Calculated properties

Calculations on (2H)_O in low-density a-InGaZnO4 (density 5.24 g/cm³) with HSE06 (relaxed in HSE06) (remark: a learned potential made the glass; not checked against measurements) yield a standard deviation over sites of the lowest single-hop barrier (charge 0, H moves among the metals) of 0.36 eV, a standard deviation over sites of the lowest single-hop barrier (charge 0, from two H on metals to one H on metal and a hydroxyl) of 0.35 eV and a standard deviation over sites of the lowest single-hop barrier (charge 0, from two H on metals to H2) of 0.30 eV.

Calculations on the reaction SiMe3(NMe2) → SiC4H12N* + CH3* (SiMe3(NMe2) = (dimethylamino)trimethylsilane) on bare WC(0001), ending in W (0.88 nm² cell, gas at 10 Pa) with transition-state theory on r²SCAN+rVV10 (remark: this method missed its lab check on sticking probabilities; a lower, reacted state exists; with estimated vibrations) yield a log10 of the net rate per site in s⁻¹, ignoring competing reactions (150 °C) of 3.9, a log10 of the net rate per site in s⁻¹, ignoring competing reactions (250 °C) of 2.8, a log10 of the net rate per site in s⁻¹, ignoring competing reactions (350 °C) of 1.7 and a log10 of the net rate per site in s⁻¹, ignoring competing reactions (450 °C) of 0.9.

With HSE06-D3(BJ)//r²SCAN+rVV10, we obtain for the etch step (*CH2)(*O)2SiF + HF(g) + H2O(g) → (*CH2)(*O)SiF2 + *OH + H2O(g) (HF breaking the Si-O back bond, with H2O as the proton's relay; CH2 in place of one of the site's O neighbours) on hydroxylated (101) face of α-cristobalite (SiO2) bearing 4.9 Q³ silanols per nm² (in-plane cell area of 1.63 nm²) (remark: r2SCAN+rVV10 missed its lab check on barriers; a better way to the gas may need less) an overall barrier (largest rise from any state to a later one, desorption included) of 1.54 eV.

With r²SCAN + a Boltzmann size-effect model, we obtain for cubic Laves phase Cr2Ti ((001) surface orientation, [110] transport direction, no grain boundaries, purely diffuse surface scattering) (remark: not checked against measurements; its bulk resistivity comes from a calculation that missed its lab check) a square-wire resistivity at 295 K (5 nm wide) of 38.5 μΩ cm, a square-wire resistivity at 295 K (10 nm wide) of 26.5 μΩ cm and a square-wire resistivity at 295 K (20 nm wide) of 20.2 μΩ cm.

Calculations on the gas-phase abstraction WO2Cl2 + CH3 → WO2Cl + CH3Cl with transition-state theory with Eckart tunneling on CCSD(T)//ωB97X-D3(BJ) (remark: not checked against measurements; strong spin-orbit coupling is left out; its basis overbinds saddles with such heavy atoms, so the barrier is probably too low) yield a log10 of the rate constant in cm³ molecule⁻¹ s⁻¹ (100 °C, high-pressure limit) of -22.6, a log10 of the rate constant in cm³ molecule⁻¹ s⁻¹ (200 °C, high-pressure limit) of -20.4, a log10 of the rate constant in cm³ molecule⁻¹ s⁻¹ (300 °C, high-pressure limit) of -19.0 and a log10 of the rate constant in cm³ molecule⁻¹ s⁻¹ (400 °C, high-pressure limit) of -18.1.

With DFT-PBEsol, we obtain for rutile-type TiO2 with 1 Zr substituted for Ti per 8 formula units (epitaxial (110) film fully strained on a SnO2 substrate, P1 phase, parent rutile axes a ≤ b) (remark: the same calculation in r2SCAN+rVV10 missed its lab check; functionals give different space groups; for one orientation of the dopants; the cell is polar, so this may be a frozen ferroelectric's response; r2SCAN+rVV10 missed a lab check of how strain shifts anatase's soft mode; undoped rutile TiO2 comes out much too soft) a soft-mode frequency along a of 56 cm-1, a soft-mode frequency along b of 158 cm-1, a soft-mode frequency along c of 56 cm-1, a soft-mode share of the ionic permittivity along a of 0.20, a soft-mode share of the ionic permittivity along b of 0.12 and a soft-mode share of the ionic permittivity along c of 0.12.

With r²SCAN+rVV10, we obtain for the reaction Ru(dmbd)(CO)3 → Ru(dmbd)(CO)2* + CO* (Ru(dmbd)(CO)3 = tricarbonyl(2,3-dimethylbutadiene)ruthenium) on bare W(110) slab (supercell area of 1.13 nm²) a Bader charge of the reacting Ru atom at the transition state of 0.60 e and a Bader charge of the reacting C atom at the transition state of 0.25 e.

Calculations on orthorhombic (oIII, Pca2_1) Hf0.5Zr0.5O2 with 1.56% of its oxygen sites left vacant without charge compensation ((001) film, +2% biaxial strain, Hf16Zr16O63 SQS cell, single domain, axis 1 = long axis, axis 3 ∥ P (fluorite reference)) with DFT-PBEsol (remark: not checked against measurements) yield an elastic constant C11 of 272 GPa, an elastic constant C22 of 354 GPa, an elastic constant C33 of 324 GPa, an elastic constant C23 of 105 GPa, an elastic constant C13 of 77 GPa and an elastic constant C12 of 88 GPa.

With ωB97M-V//r²SCAN+rVV10, we obtain for adsorbed MoF6 on hydroxylated alpha-Al2O3(0001), 15.3 bridging OH/nm² (molecular adsorption, coverage 0.73 nm⁻²) (remark: not checked against measurements; a bond of the surface opens) an adsorption energy (negative if bound) of -0.67 eV.

With LAK on r²SCAN geometries, we obtain for an O atom (bonded to 3 Ga; 2.67 Å from the defect) at an O vacancy holding one H (charge +1; as H on metal; the missing O was bonded to 3 Ga; nearest metals Ga at 1.8 Å, Ga at 1.8 Å, Ga at 2.6 Å, Ga at 3.1 Å and Ga at 3.4 Å) in non-crystalline Ga2O3 (remark: such values missed their lab check; a learned potential made the glass) a quadrupole coupling C_Q of ¹⁷O of 5.29 MHz.

Calculations on Mo-site Cr paired with a neighbouring S vacancy in free-standing ML 2H-MoS2 with r²SCAN+rVV10 (remark: a lower bound, as the guest's own compounds aren't counted; not checked against measurements) yield a formation energy when neutral (Mo-rich, with Cr from bcc Cr) of 2.42 eV and a formation energy when neutral (S-rich, with Cr from bcc Cr) of 1.04 eV.

Calculations on an In atom (neighbours O at 2.04, 2.08, 2.08 and 2.17 Å; nearest metal Zn at 3.04 Å; 2.03 Å from the defect) at an O vacancy (charge +1; the missing O was bonded to 3 In; nearest metals In at 1.8 Å, In at 2.0 Å, In at 2.2 Å, In at 3.6 Å and In at 3.6 Å) in non-crystalline In-Zn oxide of metal composition In:Zn = 5:1 with DFT-r2SCAN (remark: not checked against measurements; a learned potential made the glass; this method's Ga and In couplings were 30 to 70% too small in two measured radicals; the isotropic part lacks core polarization; this form is never the stable one in HSE06) yield an isotropic ¹¹⁵In hyperfine coupling of 198 MHz, a principal ¹¹⁵In hyperfine value (smallest in size) of 174 MHz, a principal ¹¹⁵In hyperfine value (middle in size) of 180 MHz and a principal ¹¹⁵In hyperfine value (largest in size) of 241 MHz.